a P-site vacancy close to the Al2O3/InP(001) interface (In-terminated substrate) (2.0 Å into the InP from interface 1, the upper cation-terminated (001) face of InP against Al2O3) was studied in r2SCAN meta-GGA (remark: one site in one model; one charge is only metastable; includes a wider rearrangement of the stack; the same calculation in HSE06 missed its lab check), where its (+3/+1) charge transition level above the VBM of InP equals -0.33 eV and its (+2/+1) charge transition level above the VBM of InP equals -0.90 eV.